Simulation summary

Compound	Space group	System	Method	Remark	ΔE_sub [eV]
Pd2SrAs2	I4/mmm	Sr-site Ba (BaSr), substituted fraction x = 1/5	PET-OMAD-S (machine-learned potential)	-	0.17
Hg2MnS3	I-4m2	S-site Se (SeS) (next to 2 Hg and 2 Mn), substituted fraction x = 1/12	PBEsol	-	0.23
fcc Al	-	substitutional Si (SiAl), substituted fraction x = 1/27	PBE+D4	doubtful: it includes the strain energy of another functional's geometry	0.40
hcp Ag	P63/mmc	substitutional Si (SiAg), substituted fraction x = 1/36	PBEsol	doubtful	0.15
rock-salt HfC	-	Hf-site Zr (ZrHf), substituted fraction x = 1/16	LDA	doubtful: it includes the strain energy of another functional's geometry	0.20
WMoN2	P3m1	Hf substituting for W (site 2 of 2), 1 in 8	r²SCAN	doubtful: it includes the strain energy of another functional's geometry	-2.77
NaYC2O6	C2	Ga substituting for C, 1 in 6	SevenNet-0+D3(BJ) (machine-learned potential)	-	2.41
A15 IrNb3	-	Nb-site Zr (ZrNb), substituted fraction x = 1/24	PBEsol	-	-0.03
Sn3ZrSe8	P-3m1	Se-site I (ISe) (next to 3 Sn), substituted fraction x = 1/24	PET-OMAD-S+D3(BJ) (machine-learned potential)	-	-0.61
NbSSe	P-6m2	Nb-site Bi (BiNb) (next to 6 S), substituted fraction x = 1/8	PET-OMAD-S (machine-learned potential)	doubtful: it includes the strain energy of another functional's geometry	4.28
PdZnP4	Pc	Cu substituting for Pd, 1 in 4	LDA	doubtful: it includes the strain energy of another functional's geometry	1.42
HfCl4	P-1	S substituting for Cl (2-fold site), 1 in 24	PBE+D3(BJ)	-	2.57
VMoS2Se2	P3m1	Se-site As (As_Se) (next to 3 Mo), substituted fraction x = 1/8	SevenNet-l3i5 (machine-learned potential)	doubtful: it includes the strain energy of another functional's geometry	0.85
Al5InN6	P3m1	Al-site Mg (MgAl) (site 3 of 5), substituted fraction x = 1/20	PBE	doubtful: it includes the strain energy of another functional's geometry	2.92
Sn2Si3Ge5	Cm	Si-site In (InSi) (site 2 of 3), substituted fraction x = 1/9	PBEsol	doubtful: it includes the strain energy of another functional's geometry	0.15
β-W-type InNb3	-	In-site Sn (SnIn), substituted fraction x = 1/8	PBE	doubtful: it includes the strain energy of another functional's geometry	-0.71
YScInN3	Cm	C substituting for N (site 2 of 6), 1 in 12	PET-OMat-S (machine-learned potential)	-	3.35
InAgS2	Fdd2	Ag-site Hg (HgAg), -1% biaxial strain in the (110) plane, 1/8 doping	r²SCAN	-	1.09
In2AlAsSb2	P3m1	Zn substituting for Al, 1 in 4	PBE	-	0.27
GaAl5Sb6	P3m1	Sn substituting for Al (site 1 of 5), 1 in 15	LDA	doubtful	0.97
cubic Si3N4	-	Si-site Ga (GaSi) (4-fold site), substituted fraction x = 1/12	SevenNet-0 (machine-learned potential)	-	2.44
wurtzite BN	-	N-site S (SN), substituted fraction x = 1/18	RPBE	doubtful: it includes the strain energy of another functional's geometry	8.17
TiHf2CN2	P3m1	C-site Cl (ClC), substituted fraction x = 1/4	PBEsol	doubtful	1.83
Mo2Se2TeS	-	Mo-site Sn (SnMo) (next to 2 Mo, 2 S, 3 Se and 1 Te) in a sheet, substituted fraction x = 1/12	PBE	-	1.61
Al3Cu	C2/m	Al-site Si (SiAl) (next to 8 Al and 4 Cu), substituted fraction x = 1/27	r²SCAN	doubtful: it includes the strain energy of another functional's geometry	0.60
Zn2SiO4	I-42d	Sb substituting for Zn, 1 in 8	PBE	-	3.37
NbTi2CAs2	P3m1	Ti-site Bi (BiTi) (6-fold site), substituted fraction x = 1/8	PBEsol	-	3.46
NiCoTiSi6	P3m1	Si-site Ge (GeSi) (next to 3 Co, 6 Si and 1 Ti), substituted fraction x = 1/24	r²SCAN	-	0.66
Ca3AsCl3	Pm-3m	O substituting for Cl, 1 in 12	SCAN	doubtful: it includes the strain energy of another functional's geometry	1.23
MoNbN2	P-6m2	Mo-site In (InMo), substituted fraction x = 1/9	PET-OMAD-S (machine-learned potential)	-	1.95
SbSeI	Pnma	Se-site P (PSe), substituted fraction x = 1/8	LDA	doubtful: it includes the strain energy of another functional's geometry	1.67
MoW2Si6	C222	Mo-site vanadium, substituted fraction x = 1/4	AM05	doubtful: it includes the strain energy of another functional's geometry	-0.28